Crystal & Case & Theory & Remark & Result \\
\hline
amorphous In-Ga oxide (In:Ga = 1:5) & Ga atom (with a share of the trapped electrons; neighbours O at 1.86, 1.89 and 1.91 Å; nearest metal Ga at 2.38 Å; 1.63 Å from the defect) at an O vacancy holding one H (charge -1; as H on metal; the missing O was bonded to 1 In and 2 Ga; nearest metals Ga at 1.4 Å, Ga at 1.6 Å, In at 2.4 Å, Ga at 2.8 Å and Ga at 3.4 Å) & HSE06 on r2SCAN geometries & such values missed their lab check; a learned potential made the glass; metals trap two of the electrons, and in HSE06 such forms are almost never as stable as charge +1; the sign means little, as η is near 1 & quadrupole coupling C_Q of ⁷¹Ga -19.2 MHz; field-gradient asymmetry η 0.94 \\
amorphous In-Ga-Zn oxide (In:Ga:Zn = 2:1:3) & Ga atom (bonded to 5 O; 2.91 Å from the defect) at an O vacancy (charge 0; the missing O was bonded to 2 In and 1 Zn; nearest metals Zn at 1.3 Å, In at 2.1 Å, In at 2.2 Å, Ga at 2.9 Å and Ga at 3.0 Å) & LAK on r2SCAN geometries & such values missed their lab check; a learned potential made the glass & quadrupole coupling C_Q of ⁷¹Ga 9.5 MHz \\
a-In-Ga-O (cation ratio In:Ga = 1:2) & Ga atom (bonded to 5 O; to 4 O without the defect; 2.19 Å from the defect) at an O vacancy (charge +2; the missing O was bonded to 3 Ga; nearest metals Ga at 2.2 Å, Ga at 2.6 Å, Ga at 2.6 Å, Ga at 3.1 Å and Ga at 3.2 Å) & LAK on r2SCAN geometries & such values missed their lab check; a learned potential made the glass; includes a lasting rearrangement of the glass; the sign means little, as η is near 1 & quadrupole coupling C_Q of ⁷¹Ga -20.1 MHz \\
amorphous Ga2O3 (a-Ga2O3) & Ga atom (bonded to 4 O at 1.84 to 1.87 Å) (the higher in coupling of 2 such), defect-free, quenched sample 5 & HSE06 on r2SCAN geometries & such values missed their lab check; a learned potential made the glass & quadrupole coupling C_Q of ⁷¹Ga 15.5 MHz \\
a-Ga-Zn-O (cation ratio Ga:Zn = 2:1) & Ga atom (neighbours O at 1.86, 1.87, 1.89 and 2.18 Å; H at 1.72 Å; nearest metal Ga at 2.87 Å; 1.72 Å from the defect) at an O vacancy holding one H (charge -1; as H on metal; the missing O was bonded to 2 Ga and 1 Zn; nearest metals Ga at 1.8 Å, Ga at 1.9 Å, Ga at 3.1 Å, Ga at 3.1 Å and Zn at 3.3 Å) & DFT (r2SCAN) & such values missed their lab check; a learned potential made the glass; metals trap two of the electrons & quadrupole coupling C_Q of ⁷¹Ga 13.5 MHz; field-gradient asymmetry η 0.26 \\
a-InGaZnO (In:Ga:Zn = 2:3:1) & Ga atom (bonded to 4 O at 1.84 to 1.92 Å) (the lower in coupling of 2 such), defect-free, quenched sample 7 & HSE06 on r2SCAN geometries & such values missed their lab check; a learned potential made the glass & quadrupole coupling C_Q of ⁷¹Ga -15.9 MHz \\
a-Ga-Zn-O (cation ratio Ga:Zn = 1:1) & Ga atom (bonded to 4 O; 3.86 Å from the defect) at interstitial H (charge -1; as H on metal; nearest metals Zn at 1.7 Å, Ga at 1.8 Å, Zn at 3.1 Å, Zn at 3.2 Å and Ga at 3.2 Å) & DFT (r2SCAN) & such values missed their lab check; a learned potential made the glass; usually not the lowest form at this charge & quadrupole coupling C_Q of ⁷¹Ga -24.2 MHz; field-gradient asymmetry η 0.31 \\
a-InGaZnO (In:Ga:Zn = 1:3:6) & Ga atom (neighbours O at 1.80, 1.84 and 1.91 Å; H at 1.60 Å; nearest metal Zn at 2.72 Å; 1.6 Å from the defect) at an O vacancy holding two H (charge 0; as two H on metals; the missing O was bonded to 2 Ga and 1 Zn; nearest metals Ga at 1.8 Å, Ga at 1.9 Å, Zn at 2.5 Å, Ga at 2.6 Å and Zn at 3.2 Å) & LAK on r2SCAN geometries & such values missed their lab check; a learned potential made the glass & quadrupole coupling C_Q of ⁷¹Ga 15.4 MHz; field-gradient asymmetry η 0.80 \\
amorphous Ga-Zn oxide (Ga:Zn = 5:1) & Ga atom (bonded to 4 O at 1.81 to 1.88 Å) (the highest in coupling of 4 such), defect-free, quenched sample 6 & HSE06 on r2SCAN geometries & such values missed their lab check; a learned potential made the glass & quadrupole coupling C_Q of ⁷¹Ga 25.0 MHz \\
amorphous In-Ga-Zn oxide (In:Ga:Zn = 1:4:1) & Ga atom (bonded to 5 O; 3.97 Å from the defect) at interstitial H (charge -1; as a hydroxyl; nearest metals Ga at 2.5 Å, Zn at 2.5 Å, Ga at 2.5 Å, Ga at 2.5 Å and Ga at 2.7 Å) & LAK on r2SCAN geometries & such values missed their lab check; a learned potential made the glass; metals trap two of the electrons, and in HSE06 such forms are almost never as stable as charge +1; includes a lasting rearrangement of the glass & quadrupole coupling C_Q of ⁷¹Ga 16.6 MHz \\
amorphous In-Ga oxide (In:Ga = 2:1) & Ga atom (bonded to 5 O; 3.66 Å from the defect) at an O vacancy (charge 0; the missing O was bonded to 2 In and 1 Ga; nearest metals Ga at 1.6 Å, In at 1.9 Å, In at 2.6 Å, Ga at 3.1 Å and In at 3.6 Å) & DFT (r2SCAN) & such values missed their lab check; a learned potential made the glass & quadrupole coupling C_Q of ⁷¹Ga -8.3 MHz; field-gradient asymmetry η 0.81 \\
a-In-Ga-O (cation ratio In:Ga = 3:1) & Ga atom (bonded to 5 O; to 6 O without the defect; 2.16 Å from the defect) at an O vacancy holding two H (charge 0; as two H on metals; the missing O was bonded to 3 In and 1 Ga; nearest metals In at 2.1 Å, Ga at 2.2 Å, In at 2.3 Å, In at 2.4 Å and In at 3.3 Å) & DFT (r2SCAN) & such values missed their lab check; a learned potential made the glass & quadrupole coupling C_Q of ⁷¹Ga -16.5 MHz; field-gradient asymmetry η 0.79 \\
a-InGaZnO (In:Ga:Zn = 3:2:1) & Ga atom (bonded to 4 O; 3.69 Å from the defect) at an O vacancy (charge +2; the missing O was bonded to 1 In and 2 Ga; nearest metals In at 1.9 Å, Ga at 2.2 Å, Ga at 2.7 Å, Ga at 3.4 Å and Ga at 3.5 Å) & LAK on r2SCAN geometries & such values missed their lab check; a learned potential made the glass; includes a lasting rearrangement of the glass & quadrupole coupling C_Q of ⁷¹Ga -25.6 MHz \\